DFT results

Task: estimate the RPBE//rev-vdW-DF2 result for NH2* on Mo(111) (1.2 nm² cell).
Answer: E_f per adsorbate at 0.8 nm⁻² (average, referenced to NH3(g) and H2(g)) -0.77 eV, E_f per adsorbate at 3.3 nm⁻² (average, referenced to NH3(g) and H2(g)) -0.74 eV, E_f per adsorbate at 5.8 nm⁻² (average, referenced to NH3(g) and H2(g)) -0.72 eV, E_f per adsorbate at 7.5 nm⁻² (average, referenced to NH3(g) and H2(g)) -0.66 eV, E_f per adsorbate at 9.2 nm⁻² (average, referenced to NH3(g) and H2(g)) -0.53 eV and E_f per adsorbate at 11.6 nm⁻² (average, referenced to NH3(g) and H2(g)) -0.28 eV